- Σ77 (645)[11-2] symmetric tilt grain boundary in fcc Al: RPBE (remark: not checked against measurements) work of separation 1.20 J/m²